{"formula": "Ca3YZn4", "sg": "Amm2", "case": "(104) surface", "xc": "r2SCAN meta-GGA", "surface energy γ [J/m²]": 0.79}
{"formula": "rhombohedral MoV₆ (21-31)", "sg": "R-3", "xc": "r2SCAN meta-GGA", "surface energy γ [J/m²]": 2.72}
{"formula": "triclinic TaZnO₃ (101)", "sg": "P-1", "xc": "r2SCAN meta-GGA", "surface energy γ [J/m²]": 0.74}
{"formula": "tetragonal thorium nitride bromide (ThNBr)", "sg": "P4/nmm", "case": "(001)-oriented surface", "xc": "r2SCAN meta-GGA", "surface energy γ [J/m²]": 0.06}